Formula; Symmetry; System; Theory; Remark; Result; expt.
Sm₃O₇As; P2₁/c, #14; temperature: 300; Boltzmann equation in r2SCAN; -; "directionally averaged lattice contribution to the thermal conductivity at 300 K (DFT, r2SCAN) 2.87 W/mK; lattice contribution to the thermal conductivity along the least conducting axis at 300 K, calculated by solving the BTE with the r²SCAN functional 2.54 W/mK; max/min LTC anisotropy at 300 K (DFT-r2SCAN + BTE) 1.36; mean phonon Γ/ω (r2SCAN, 300 K) 2.1 %; fraction of the phonon thermal conductivity carried by interband tunneling at 300 K (r2SCAN BTE) 14.85 %"; -
Cu3NiPd2O6; Pmna; -; r²SCAN; -; "largest atomic magnetic moment 0.58 Bohr magnetons; magnetic polarization J 0.00 T; energy advantage of parallel spin alignment over the best alternative arrangement -43.3 meV per magnetic atom"; -
MoO₂H; Pmn2₁, #31; -; r2SCAN+U; without LO-TO splitting; highest Γ-point phonon frequency 2400 cm⁻¹; -
NbHgHS₂; P6̄m2, #187; -; r2SCAN+rVV10; -; "density 6.79 g cm⁻³; decomposition energy (negative if stable) 18 meV per atom; E_coh 3.98 eV per atom"; -
ScHfZnGa3Al10; P4mm; -; phonons alone in r2SCAN, at 300 K; -; electron λ_mfp (300 K, r2SCAN) 7.4 nm; -
InBaKTe₂; R3m, #160; -; r²SCAN; -; "density 4.25 g cm⁻³; decomposition energy (negative if stable) 131 meV per atom; E_coh 3.20 eV per atom"; -
TeSe2; P-3m1; -; r2SCAN+rVV10; -; magnetic moment 0.00 μ_B/atom; -
Ta₃C; Immm, #71; (013)-oriented surface; r2SCAN+rVV10; -; surface energy per unit area 2.98 J m⁻²; -
Fe₄O₅; Cmcm, #63; -; r2SCANh; -; E_form -1.65 eV per atom; -
ErCsO₂; I4̄2d, #122; -; PBE0; 4f moments left out; magnetic moment 0.00 μ_B/atom; -
Ti2NbO; P21; spin-orbit: if heavy; r²SCAN; -; "α²F-weighted log-average phonon energy from r2SCAN, including any correction for SOC 22.2 meV; intrinsic London penetration depth from r²SCAN, with any correction for spin-orbit coupling 129 nm; clean-limit coherence length (r2SCAN, with any SOC correction) 326 nm; λ × mean-squared phonon energy from r2SCAN (SOC correction included, if any) 307 meV²"; -
Cd₃Ag₆Sb₄Se₉S₃; P1, #1; -; r²SCAN; -; "κ_lat along the a axis at 300 K from the phonon Boltzmann equation in r2SCAN 0.45 W/mK; κ_ph(300 K) parallel to b from the Peierls–Boltzmann equation at the r²SCAN level 0.44 W/mK; lattice thermal conductivity along [001] at 300 K obtained by solving the BTE with r2SCAN force constants 0.41 W/mK; cutoff MFP giving half of the total lattice thermal conductivity at 300 K by the BTE with the r2SCAN meta-GGA 33.6 nm; direction-averaged phonon thermal conductivity of the isotopically pure crystal at 300 K from the Boltzmann transport equation with r2SCAN 0.44 W/mK; four-phonon scattering fraction for heat-carrying modes at 300 K from the Boltzmann transport equation with r2SCAN 26.6 %"; -
ordered AlSb₀.₂₅As₀.₇₅; P4̄3m, #215; -; r2SCAN+rVV10; -; "shear modulus 41 GPa; E-modulus 102 GPa"; -
Fe3Ge4Sb3; Im-3m; (111) surface; r²SCAN; -; surface energy per unit area 0.67 J m⁻²; -
DyZrPb; P4/nmm; (001) surface; r²SCAN; -; vacuum work function 3.05 eV; -
NbScC₂; P6₃/mmc, #194; -; r²SCAN; -; "density 5.71 g cm⁻³; decomposition energy (negative if stable) 118 meV per atom; E_coh 7.05 eV per atom; total density of states (TDOS) at E_F 0.16 per eV per atom"; -
Y3In3Sb2O14; C2/m; wavelength: 248, thickness: 2000, diameter: 50, bias: 3, gap: HSE06, bands: semilocal; AMSET (on r2SCAN's bands); -; "electron mobility in the photodiode 75.1 cm² V⁻¹ s⁻¹; hole mobility in the photodiode 5.8 cm² V⁻¹ s⁻¹"; -
ζ-Fe2N-type divanadium carbide; -; -; r²SCAN; -; electrical resistivity due to phonon scattering at 300 K in the direction of highest conductivity (r²SCAN plus any spin-orbit coupling correction) 41.19 micro-ohm cm; -
BiCuPdMg; F4̄3m, #216; -; r²SCAN; -; calculated band gap 0.00 eV; -
TiCrO₃; Cc, #9; -; r2SCAN+U; -; "shear modulus 93 GPa; E-modulus 244 GPa"; -
chalcopyrite SnBeP₂; -; temperature: 300; Boltzmann equation in r2SCAN; -; "directionally averaged lattice contribution to the thermal conductivity at 300 K (DFT, r2SCAN) 35.6 W/mK; lattice contribution to the thermal conductivity along the least conducting axis at 300 K, calculated by solving the BTE with the r²SCAN functional 33.05 W/mK; max/min LTC anisotropy at 300 K (DFT-r2SCAN + BTE) 1.11; average frequency-normalised phonon linewidth at 300 K (Boltzmann transport, r2SCAN) 0.28 %; fraction of the phonon thermal conductivity carried by interband tunneling at 300 K (r2SCAN BTE) 0.39 %"; -
germanium phosphide (GeP); Fm3̄m, #225; -; r²SCAN; -; "density 5.04 g cm⁻³; decomposition energy (negative if stable) 180 meV per atom; E_coh 3.48 eV per atom; total density of states (TDOS) at E_F 0.26 per eV per atom"; GeP (tetragonal high-pressure phase (distorted NaCl), quenched, I4mm): density 4.9 g/cm³ (X-ray density)
Sn₃BaS₄; R3, #146; -; r2SCAN+rVV10; -; E_form -1.00 eV per atom; -
V₂SrO₄; C222₁, #20; -; r2SCAN+U; -; "shear modulus 98 GPa; E-modulus 247 GPa"; -